Calculated properties

Crystal & System & Theory & Remark & Isotropic ¹³C hyperfine coupling constant [MHz] & Dipolar ¹³C hyperfine coupling constant T (A∥ = a$_{iso}$ + 2T) [MHz] \\
\hline
3C-SiC & complex formed by an Al atom occupying a Si lattice site and a B atom occupying a Si lattice site (AlSi–BSi), 3C polytype, charge -1, spin 1/2, about Cs symmetry, nucleus: C with 3 Si at 1.85 to 1.87 Å and 1 Al at 1.98 Å, 3.39 Å from the atom with the most spin & r2SCAN on HSE06 geometries & in a test radical the isotropic part was over 25% off the all-electron value & 6.08 & 3.54 \\